Ba3O2Te [I4/mmm, #139] by DD-r2SCANH with spin-orbit coupling => calculated VBM–CBM gap 3.24 eV
Tl3W4O12 [Im-3m, #229] by r²SCAN => calculated VBM–CBM gap 0.00 eV
Nb5S4 [I4/m, #87] by r²SCAN => calculated VBM–CBM gap 0.00 eV
PrIr4Ga [P6/mmm, #191] by r²SCAN (remark: 4f levels left out) => calculated VBM–CBM gap 0.00 eV